DFT results

Compound & Space group & System & Method & Remark & Result \\
\hline
reaction Ti(N(CH3)2)2Cl2* → Ti(CH3NCH2)(N(CH3)2)Cl2* + H* on Si-terminated C54-TiSi2(111) precovered with 13.9 H per nm² & - & surface cell area 1.36 nm² & r2SCAN+rVV10//rev-vdW-DF2 & the same calculation in rev-vdW-DF2 missed its lab check on clean surfaces' barriers; the surface itself rearranges; may include a further rebuilding of the surface & activation barrier from the adsorbed reactant 1.45 eV; energy of the transition state relative to the gas-phase reactant 0.76 eV \\
[In(OH)$_{3}$-OSi(OH)$_{3}$]⁻ + HF$_{2}$⁻ reaction (In–O bond cleavage, aqueous, cluster model of In silicate) & - & 3 extra explicit H2O, [etchant] = 1 M, incoming ligand coordinates to the metal first & ωB97M-V/SMD//B3LYP-D4 & this method missed its lab check; continuum solvation is poor at so high a charge; includes the metal's uptake of water; the metal may hold too few waters; forms with a further bridge, which can be much lower, were left out & electronic energy of the reactant complex relative to the separated reactants -111.5 kJ/mol; electronic energy of the first intermediate relative to the separated reactants (with the bond whole and a new group other than water on the metal) -115.0 kJ/mol; electronic energy of the third transition state relative to the separated reactants (In-O breaks and 2 H transfers) -71.1 kJ/mol \\
N vacancy plus H close to the interface between Al$_{2}$SiO$_{5}$ and the (0001) face of GaN & - & in the GaN, 0.8 Å away from interface 2 with Al$_{2}$SiO$_{5}$, nitrogen face (000$\bar{1}$) & TASK & one site in one model; shallow levels aren't counted; the passivant doesn't stay bonded at the defect; includes a wider rearrangement of the stack; its depth differs with its charge & stable charge with the Fermi level at the VBM of GaN 4 e; stable charge with the Fermi level at the CBM of GaN 0.00 e \\
C-doped GaAlAs$_{2}$ (P-4m2, 1.56% of As sites substituted, 3.4×10²⁰ cm⁻³) & - & non-SOC calculation, ordered alloy host at its undoped r2SCAN lattice constants, periodic neutral impurity array & r²SCAN & not checked against measurements & shift of the valence band edge on doping (aligned at the host's cores) 0.023 eV; spectral weight kept by the valence band edge 99 %; share of the valence band edge on C 0.9 %; shift of the conduction band edge on doping (aligned at the host's cores) 0.003 eV; spectral weight kept by the conduction band edge 98 %; share of the conduction band edge on C 1.0 % \\
ordered Ge$_{0.25}$Si$_{0.75}$ & P$\bar{4}$m2, #115 & Ce on the Ge site, ordered phase of the alloy & HSE & this method missed its lab check & highest stable charge 1 e; lowest stable charge -1 e \\
a-SiO$_{2}$ surface, OH coverage 4.1 nm⁻² & - & etch step (*O)2Si(OH)2 + H2O(g) + H2O(g) → (*O)Si(OH)3 + *OH + H2O(g) (H2O breaking the Si-O back bond, with a second H2O as the proton's relay), starting geometry around one Si atom: Si-O bonds of 1.60, 1.63, 1.64 and 1.64 Å, in a cell of 1.45 nm² & HSE06-D3(BJ)//r2SCAN+rVV10 & not checked against measurements; one patch of a glass that a learned potential made; one site of one small amorphous model; the surface is metastable, as it has a lower form & reaction energy (from the separated reactants to the separated products) -0.14 eV; reaction energy (from the separated reactants to the separated products, at the best site found) -0.42 eV; reaction energy (from the separated reactants to the adsorbed products, before desorption) -0.84 eV \\
H_i defect in an MIM stack, Ru(0001)/a-HfO$_{2}$/Ru(0001) & - & 4.2 Å from the electrode's outermost atomic layer at interface 1, in the amorphous HfO$_{2}$, 10.5×10¹³ cm⁻² & LAK & one site in one model; another charge is nearly as low & number of Bader electrons that the electrode gains from the defect 0.43; Bader charge of the H atom 0.59 e \\
gallium nitride (GaN) & - & Si$_{\mathrm{Ga}}$-N$_{\mathrm{i}}$ associate, q = +1, S = 1/2, approximate Cs symmetry & HSE & - & net spin on all the Ga atoms 0.02 electrons; net spin on all the N atoms 0.95 electrons; net spin on all the Si atoms 0.03 electrons \\
H⁺ release from aqueous [Sc(C$_{6}$H$_{6}$O$_{7}$)(H$_{2}$O)$_{4}$]⁺ to form dissolved [Sc(C$_{6}$H$_{5}$O$_{7}$)(H$_{2}$O)$_{4}$] & - & ligand, in any protonation state: citrate & ωB97M-V/SMD//B3LYP-D4 with 12 explicit outer waters & this method missed its lab check; the method's mean absolute error on like measurements is 1.6 log units & pKa at 25 °C 3.1; standard Gibbs energy of reaction at 25 °C 17.7 kJ/mol \\
aqueous cleavage of the Ge-Ge bond of Ge(OGeH$_{3}$)$_{2}$(GeH$_{3}$)-GeH$_{3}$ (a cluster model of germanium under its native oxide) by HF$_{2}$⁻ & - & adduct-free direct pathway, 1 M etchant, 3 added explicit waters & PBE0-D3(BJ)/SMD//B3LYP-D4 & this method missed its lab check; ωB97M-V's barriers for Ge and SiGe are far above those from measured etch rates & Gibbs energy barrier at 25 °C (largest rise from the reactants or any minimum reached first) 125.8 kJ/mol; log10 of the Eyring rate per bond in s⁻¹ (25 °C, 1 mol/L of etchant) -9.3 \\
(111) face of bare iridium & - & ordered monolayer of the amine C12H27N (R-NH2 → RNH2*, R = dodecyl), molecular coverage 4.49 nm⁻², 2 per periodic cell & BEEF-vdW on rev-vdW-DF2 geometries & not checked against measurements & work function of the uncoated surface 5.72 eV \\
zinc selenide (ZnSe) & - & In$_{\mathrm{Zn}}$-V$_{\mathrm{Se}}$ associate, charge +1, atom: Se with 3 Zn at 2.43 to 2.47 Å and 1 In at 2.84 Å, 2.8 Å from the defect & r²SCAN & - & Bader charge of Se (ground state) -0.82 e; change in the Bader charge of Se (from the perfect crystal) -0.02 e \\